DFT results

r2SCAN+rVV10 run on YAgCd2 in Cmcm finished: total magnetic moment per atom = 0.00 μB/atom
hybrid DFT (HSE06) run on HgIn2O4 in Fd-3m finished: calculated smallest direct band-gap energy Eg,dir = 1.72 eV
DFT (r2SCAN) run on Sr3CuZn3 in C2/m, (20-1) surface finished: vacuum work function = 2.36 eV
DFT (r2SCAN) run on LiGa3As2Te2 in P-4m2, neutral vacant gallium site (Va_Ga), Ga-rich finished: defect formation enthalpy ΔHf = 3.18 eV
DFT (r2SCAN) run on ErZr2Fe9 in R-3m, (01-18) face finished: surface energy γ = 2.26 J/m^2
DFT-PBEsol run on TiVC2 in R-3m finished: ρ = 5.51 g/cm^3, E_compound − E_competing phases = 20 meV per atom, electronic density of states at the Fermi level N(EF) = 0.39 per eV per atom
hybrid DFT (HSE06) run on ZnGeAsP in Cc finished: volume per atom = 21.4 Å^3/atom
hybrid DFT (HSE06) run on SrSi2O5 in Cmce finished: calculated energy gap = 6.30 eV
an optimally tuned hybrid with spin-orbit coupling run on La2SiO5 (lanthanum oxyorthosilicate) in P2_1/c finished: calculated energy gap = 7.05 eV [experiment: optical gap 4.94 eV (undoped, indirect Tauc plot, diffuse reflectance)]
PBEsol against the same mixture relaxed again run on ordered Hf0.5Ti0.5C in R-3m, compare: mixture finished: PBEsol energy relative to the mixture of competing phases = 46 meV per atom
DFT (r2SCAN) run on SmCu2Al in P6_3/mmc finished: bulk modulus K = 81 GPa
hybrid DFT (HSE06) run on Lu(SeO3)Cl in Pnma finished: formation energy per atom = -2.08 eV per atom
hybrid DFT (HSE06) run on MgSeO4 (magnesium selenate) in Cmcm finished: calculated smallest direct band-gap energy Eg,dir = 5.57 eV, calculated energy gap including spin-orbit interaction = 5.48 eV, ρ = 3.77 g/cm^3, E_compound − E_competing phases = -57 meV per atom
DFT (r2SCAN) run on Ca2Ga3 in Immm finished: ρ = 4.18 g/cm^3, E_compound − E_competing phases = 95 meV per atom, E_coh = 3.02 eV per atom, electronic density of states at the Fermi level N(EF) = 0.49 per eV per atom
DFT (r2SCAN) run on La3Pd4Ga7 in C2/m finished: formation energy per atom = -0.79 eV per atom
an optimally tuned hybrid with spin-orbit coupling run on 4H-zinc(II) sulfide finished: calculated energy gap = 4.05 eV [experiment: band gap 3.85 eV (4H)]
DFT (r2SCAN) run on ZrZn2Ga in P4/mmm finished: total magnetic moment per atom = 0.00 μB/atom
DFT (r2SCAN) run on PdSe (palladium(II) selenide) in P4_2/m, (111) face finished: surface energy γ = 0.76 J/m^2
DFT (r2SCAN) run on Sc4SiTe3 in P2/c, (10-1) surface finished: NH3 adsorption energy ΔE_ads in the molecular state from r2SCAN = -1.08 eV
DFT (r2SCAN) run on orthorhombic ruthenium diboride, face: (0 0 1) finished: (001) surface energy (lowest-energy termination) = 2.45 J/m^2, WF of the (001) termination with the lowest surface energy = 4.85 eV
r2SCAN+rVV10 run on AgC4N3 (silver tricyanomethanide) in Ima2 (remark: no self-trapped carrier was found) finished: EST (hole) = 0.00 eV
DFT (r2SCAN) run on Zr2S in P6_3/mmc finished: equilibrium crystal shape (ECS) elongation = 1, flatness of the crystal's equilibrium form = 1.09, surface area fraction of the dominant form on the equilibrium crystal shape = 22 %, weighted surface energy γ̄ (Wulff shape) = 1.692 J/m^2, formation energy of a 5 nm nanoparticle = -0.959 eV per atom, equilibrium crystal shape (ECS) sphericity Ψ = 0.96
DFT (r2SCAN) run on TaCuGa in Cmcm, interstitial N finished: single-atom nitrogen binding energy in the host = -0.35 eV, partial atomic volume of a single added N atom = 9.5 Å³, ΔM_tot of the cell on adding one N atom = 0.00 μ_B
DFT (r2SCAN) run on Ga16PN15 in Im-3m, (110) surface finished: surface energy γ = 0.53 J/m^2